Simulation summary

Task: estimate the MACE-MPA-0 (machine-learned potential) result for Mg2CdZnO4 in No. 166 (+1% strain applied along the [0001] axis).
Answer: volume 10.8 Å³/atom

Q: What does HISS give for MgCdZn2Se2S2 in No. 5?
A: The volume is 23.2 Å³/atom.

Q: What does PBEsol give for Hf3ZrO8 in No. 115?
A: The volume is 11.0 Å³/atom.

Task: estimate the rigid-ion Morse (force field) result for TiSiO4 in No. 186.
Answer: volume 20.0 Å³/atom

Q: What does r2SCAN give for Ca4Ag3AuP4 in Imm2?
A: The volume is 20.8 Å³/atom.

Q: What does HSE06 give for Hf3C2F in No. 164?
A: The volume is 13.4 Å³/atom.

Q: What does AM05 give for ZrAl2 in No. 191 (-4.5% strain applied along the [1-100] axis)?
A: The volume is 17.3 Å³/atom.

Q: What does PET-OMat-S+D3(BJ) (machine-learned potential) give for GaSeI in C2/m?
A: The volume is 31.0 Å³/atom.